At the HSE06 on r2SCAN geometries level, a Zn atom (bonded to 4 O; 3.15 Å from the defect) at an O vacancy (charge +2; the missing O was bonded to 2 Ga and 1 Zn; nearest metals Zn at 1.6 Å, Ga at 2.2 Å, Ga at 2.6 Å, Zn at 3.2 Å and Ga at 3.3 Å) in amorphous oxide of Ga and Zn in the atomic ratio 1:1 (remark: such values missed their lab check; a learned potential made the glass; includes a lasting rearrangement of the glass) shows a ⁶⁷Zn quadrupole coupling constant (C_Q) of 41.8 MHz.

At the LAK on r2SCAN geometries level, a Zn atom (bonded to 4 O; 3.00 Å from the defect) at an O vacancy (charge +2; the missing O was bonded to 1 Ga and 2 Zn; nearest metals Ga at 1.9 Å, Zn at 2.6 Å, Zn at 3.0 Å, Ga at 3.0 Å and Zn at 3.6 Å) in amorphous Ga-Zn oxide (Ga:Zn = 1:2) (remark: such values missed their lab check; a learned potential made the glass) shows a ⁶⁷Zn quadrupole coupling constant (C_Q) of 25.5 MHz.

According to DFT-r2SCAN, a Zn atom (bonded to 4 O; 3.78 Å from the defect) at an O vacancy holding one H (charge -1; as H on metal; the missing O was bonded to 1 In and 3 Zn; nearest metals Zn at 1.6 Å, Zn at 1.9 Å, In at 2.1 Å, Zn at 2.5 Å and Zn at 3.1 Å) in amorphous oxide of In and Zn in the atomic ratio 1:5 (remark: such values missed their lab check; a learned potential made the glass; it may ionize in a larger cell; metals trap two of the electrons, and in HSE06 such forms are almost never as stable as charge +1) has a ⁶⁷Zn quadrupole coupling constant (C_Q) of 16.4 MHz and a quadrupolar asymmetry parameter η_Q of 0.77.

According to HSE06 on r2SCAN geometries, a Zn atom (bonded to 5 O at 1.98 to 2.16 Å) in amorphous indium gallium zinc oxide with an atomic ratio of In:Ga:Zn = 5:1:6 (quenched sample no. 7, free of defects) (remark: such values missed their lab check; a learned potential made the glass) has a ⁶⁷Zn quadrupole coupling constant (C_Q) of 19.7 MHz.

According to DFT-r2SCAN, a Zn atom (bonded to 4 O; 3.42 Å from the defect) at interstitial H (charge -1; as a hydroxyl; nearest metals Ga at 2.4 Å, In at 2.6 Å, In at 2.7 Å, In at 2.7 Å and In at 3.2 Å) in amorphous indium gallium zinc oxide with an atomic ratio of In:Ga:Zn = 10:1:1 (remark: such values missed their lab check; a learned potential made the glass; metals trap two of the electrons, and in HSE06 such forms are almost never as stable as charge +1; includes a lasting rearrangement of the glass) has a ⁶⁷Zn quadrupole coupling constant (C_Q) of 39.3 MHz and a quadrupolar asymmetry parameter η_Q of 0.10.

According to DFT-r2SCAN, a Zn atom (bonded to 4 O at 1.92 to 2.04 Å) (the lower in coupling of 2 such) in amorphous oxide of In and Zn in the atomic ratio 1:3 (quenched sample no. 7, free of defects) (remark: such values missed their lab check; a learned potential made the glass) has a ⁶⁷Zn quadrupole coupling constant (C_Q) of -18.4 MHz and a quadrupolar asymmetry parameter η_Q of 0.88.

At the HSE06 on r2SCAN geometries level, a Zn atom (bonded to 5 O at 1.86 to 2.22 Å) in amorphous In-Ga-Zn oxide (In:Ga:Zn = 2:3:1) (defect-free, quenched sample 7) (remark: such values missed their lab check; a learned potential made the glass) shows a ⁶⁷Zn quadrupole coupling constant (C_Q) of -32.8 MHz.

According to LAK on r2SCAN geometries, a Zn atom (bonded to 5 O; 2.64 Å from the defect) at interstitial H (charge +1; as a hydroxyl; nearest metals Zn at 2.4 Å, Zn at 2.5 Å, Zn at 2.5 Å, Zn at 2.6 Å and Zn at 2.8 Å) in amorphous oxide of Ga and Zn in the atomic ratio 1:5 (remark: such values missed their lab check; a learned potential made the glass; includes a lasting rearrangement of the glass) has a ⁶⁷Zn quadrupole coupling constant (C_Q) of 10.6 MHz.